First-principles data

GFN1-xTB (tight binding) gives In2Ga2SbN5 (space group R3m) a volume of 15.1 Å3/atom.
DFT (r2SCAN) gives Cd2Zn2STeSe2 (space group Amm2) a conduction-band effective mass of 0.12 m_e.
HSE12s predicts that Sc2ZrN3 (space group Immm) has a volume of 11.4 Å3/atom.
DFT (LDA) predicts that MnAl2 (space group P4/mmm) (on the lattice of MnGa2) has a magnetization M of 0.17 μ_B/atom.
OFR2 gives Mg5S4Te (space group I-4) a computed band gap E_g of 3.09 eV.
MACE-MPA-0 (machine-learned potential) predicts that LaAuSi (space group P63mc) (remark: doubtful) has a Voigt–Reuss–Hill shear modulus of 37.76 GPa, a polycrystalline Young's modulus (Hill) of 95.30 GPa, an elastic stiffness constant C11 of 140.0 GPa, an elastic stiffness constant C12 of 46.90 GPa, an elastic stiffness constant C13 of 42.59 GPa and an elastic stiffness constant C33 of 80.00 GPa.
DFT (LDA) predicts that GeSi2 (space group Imma) (-2% biaxial strain parallel to (001)) (remark: doubtful: the gap is so narrow that the bands may be crossed or inverted) has a computed minimum direct band gap of 0.855 eV.
MS2 gives SrMgO2 (space group P4/nmm) a conduction-band effective mass of 0.55 m_e.